First-principles data

With r2SCAN+rVV10, we obtain for ZnMgSe2 [No. 122] (temp. 300 K) a lattice thermal conductivity of 13 W/(m K), an isotopically pure lattice thermal conductivity of 14 W/(m K), a lattice thermal conductivity in 100 nm grains of 5.6 W/(m K), a lattice thermal diffusivity of 8.2 mm²/s, an isochoric heat capacity of 1.60 MJ/(m³ K) and a heat capacity weighted anharmonic linewidth percent of frequency of 0.85. Calculations on stibivanite-2O (VSb2O5) (temp. 600 K) with r2SCAN+U yield a lattice thermal conductivity of 1.5 W/(m K), an isotopically pure lattice thermal conductivity of 1.5 W/(m K), a lattice thermal conductivity in 100 nm grains of 1.3 W/(m K), a lattice thermal diffusivity of 0.58 mm²/s, an isochoric heat capacity of 2.54 MJ/(m³ K) and a heat capacity weighted anharmonic linewidth percent of frequency of 5.5.